| crystal | symmetry | method | enthalpy of mixing ΔH_mix from the P6̄2m end members Ca₃As₂P and Sr₃As₂P [meV per atom] |
|---|---|---|---|
| Sr₅CaAs₄P₂ | Amm2 | PBEsol | 5.886 |